{"formula": "CrBr2", "sg": "C2/m", "case": "at 6 GPa", "xc": "r2SCAN+rVV10", "remark": "not the ground state; without LO-TO splitting", "ω_max(Γ) [cm^-1]": 287}
{"formula": "LiCuSb", "sg": "P6₃mc", "xc": "PET-OMAD-S (machine-learned potential)", "remark": "without LO-TO splitting", "ω_max(Γ) [cm^-1]": 293}
{"formula": "HfSeTe", "case": "freestanding sheet, +0.75% biaxial strain in its plane", "xc": "MACE-MPA-0 (machine-learned potential)", "remark": "without LO-TO splitting", "ω_max(Γ) [cm^-1]": 193}
{"formula": "SnSi₅", "sg": "Imm2", "xc": "DFT (PBEsol)", "remark": "without LO-TO splitting", "ω_max(Γ) [cm^-1]": 496}